First-principles data

ScCsTe<sub>2</sub> (No. 166)
functional: r2SCAN shifted to the HSE06 gap + SOC
long-wavelength limit of the optical refractive index n<sub>∞</sub>: 2.65
optical dielectric constant: 7.01
n(589 nm): 3.28
long-wavelength birefringence: 0.197
birefringence (λ = 589 nm): 0.548
lowest photon energy with direct absorption coefficient α<sub>dir</sub> ≥ 1 μm⁻¹: 1.86 eV

Na(CH<sub>4</sub>ON<sub>2</sub>)Cl·H<sub>2</sub>O (No. 5)
functional: r2SCAN+rVV10 shifted to the HSE06 gap
long-wavelength limit of the optical refractive index n<sub>∞</sub>: 1.54
optical dielectric constant: 2.37
n(589 nm): 1.55
long-wavelength birefringence: 0.090
birefringence (λ = 589 nm): 0.092
constringence: 54